First-principles data

RuTa2N3 (10-10) in P-62m, 17.7 Å film by r²SCAN+SOC -> density of states within about 0.2 eV of the Fermi level 0.503 states/eV per atom
Mn2TaSi (110) in Fm-3m, 4.1 Å film by PBEsol+SOC -> density of states within about 0.2 eV of the Fermi level 0.827 states/eV per atom, largest spin moment on one atom 1.654 μB, largest orbital moment on one atom, in size 0.040 μB
Pd4SrSi2 (001) in P42/mnm, 3.8 Å film by r²SCAN+SOC (remark: doubtful) -> density of states within about 0.2 eV of the Fermi level 0.648 states/eV per atom
NiLaAs2 (100) in P4/nmm, 9.9 Å film by PBEsol -> density of states within about 0.2 eV of the Fermi level 0.820 states/eV per atom